At the rev-vdW-DF2 level, MoCp(CO)2(NO) adsorbed on Mo(111) shows a nearest-neighbour distance from adsorbate Mo to surface Mo of 2.68 Å, a smallest bond length between C of the adsorbate and Mo of the surface of 2.06 Å, a smallest bond length between O of the adsorbate and Mo of the surface of 2.13 Å, a smallest bond length between N of the adsorbate and Mo of the surface of 2.00 Å, a largest Mo-C bond length inside the adsorbate of 2.50 Å and a max. C-C bond length (adsorbate) of 1.44 Å.